r2SCAN meta-GGA gives a neutral Mg vacancy in Ba2SrMgO (P4/mmm) (30-atom cell, from the pure elements) an E_f of 0.8 eV.